{"formula": "GeSe (amorphous)", "case": "reaction Ge-Ge + H2O → Ge-OH + H-Ge of one molecule with one Ge-Ge bond, at one 2.59 Å bond picked for a low transition state and for a low product, with the attacked Ge bonded to 2 Se and 1 Ge, and the leaving Ge to 3 Se and 1 Ge at angles of 107°, 116° and 122° to the bond, with the molecule beside it, before it reacts", "xc": "r2SCAN+rVV10", "remark": "a learned potential made the glass", "d(Ge_attacked–Ge_leaving) [Å]": 2.53, "Ge(attacked)–O(molecule) distance [Å]": 3.20, "d(O_molecule–H_transferred) [Å]": 0.97, "separation between the departing germanium and the hydrogen being transferred [Å]": 4.38}